[RPBE on rescaled PBEsol geometries] elemental ruthenium [No. 194], solute element Mn at the (0001)-oriented free surface, unreconstructed, with the A step (close-packed, with a square microfacet), on the vicinal (01-19) surface with terraces 10.5 Å wide on average, between A and B steps in turn, one Mn per 8.1 Å of step, with Mn in place of a top-layer Ru atom at the step's foot: local magnetic moment on Mn = 3.1 μ_B
[RPBE on r2SCAN geometries] Ta [P42/mnm], Mn on Ta's site, the lowest of the inequivalent sites: local magnetic moment on Mn = 1.98 μ_B